Ca3Mg3Zn8 (space group Immm) by r²SCAN → ratio of absorption cross-section to particle volume for a small sphere suspended in water at wavelengths of 400 to 700 nm 17 μm²/μm³, ratio of absorption cross-section to particle volume for a small sphere suspended in water at wavelengths of 700 to 1350 nm 3.0 μm²/μm³
orthorhombic MgAg2Zn10 (space group Fmmm) by r²SCAN → B0 86 GPa